Computed values

Formula	Case	Functional	Remark	Quadrupole coupling C_Q of ¹⁷O [MHz]
amorphous InGaZnO4 of low density (5.24 g/cm³)	O atom (bonded to 3 In and 1 Ga; 3.23 Å from the defect) at an O vacancy holding one H (charge -1; as H on metal; the missing O was bonded to 2 Ga and 1 Zn; nearest metals Zn at 1.5 Å, Ga at 1.7 Å, Ga at 2.1 Å, In at 3.3 Å and In at 3.8 Å)	LAK on r2SCAN geometries	such values missed their lab check; a learned potential made the glass; metals trap two of the electrons, and in HSE06 such forms are almost never as stable as charge +1	1.92